Simulation summary

Formula	Symmetry	System	Functional	Remark	Result
MnNi2Mg3	P4/mmm	-	GGA-PBEsol	not the ground state	ΔE_f 0.09 eV atom⁻¹
In3Ag2Co2Sb3	P3m1	external pressure of 4 GPa	vdW-DF2	-	density of states within about 0.2 eV of the Fermi energy 0.656 states/eV per atom
Sr5Bi2OTe	P4/mmm	with the lattice vectors of Sr5Bi2OSe	GGA-PBEsol	-	G_Hill 25.33 GPa; Hill-averaged Young's modulus 64.16 GPa; C11 89.45 GPa; C12 25.25 GPa; C13 22.43 GPa
Cu3In2Ag	Amm2	-	GGA-PBEsol	-	cell volume per atom 15.6 Å³/atom
LuCo2Ga2	I4/mmm	-	PET-OMat-S (machine-learned potential)	-	cell volume per atom 15.8 Å³/atom
hcp Ru	P63/mmc	-0.75% uniaxial strain along [11-20]	GFN1-xTB (tight binding)	-	energy relative to the unstrained structure 0.874 meV/atom; longitudinal stress in uniaxial tension (+) or compression (−) -2.876 GPa
CrCo2B4	Immm	-	LDA	-	density of states within about 0.2 eV of the Fermi energy 0.403 states/eV per atom
TiCo5Al4	P4/mmm	uniaxial strain ε = +3% along [110]	GGA-PBEsol	-	cell volume per atom 11.8 Å³/atom